Calculated properties

- HfZrAu2 (P4mm): MACE-MPA-0 (machine-learned potential) bulk modulus 145 GPa
- InHgBi2P2 (Pm): PET-OMat-S (machine-learned potential) bulk modulus 31 GPa
- Al5As4P (I-4, no. 82): DFT (PBEsol) bulk modulus 75 GPa
- NbTa2Mo6 (P-31m): DFT (PBEsol) bulk modulus 254 GPa
- BaAuH3 (R3m): DFT-LDA bulk modulus 36 GPa
- BeZn3O4 (P-4m2): DFT (PBEsol) bulk modulus 158 GPa
- Ag3AuCa2 (R-3m, no. 166): DFT (PBEsol) bulk modulus 72 GPa
- LaNRu2Si2 (I4/mmm, no. 139): DFT (PBEsol) bulk modulus 183 GPa
- Zn4In3HgAl4 (I4mm): PET-OMAD-S (machine-learned potential) bulk modulus 59 GPa
- BaRu2Cd (R-3m): PET-OMat-S (machine-learned potential) bulk modulus 64 GPa
- palladium (Pd): DFT-LDA bulk modulus 226 GPa [lab value: bulk modulus = 189 GPa (fcc, 293 K, adiabatic)]
- Al2Pt4ScY (P-6m2, no. 187): DFT (PBEsol) bulk modulus 152 GPa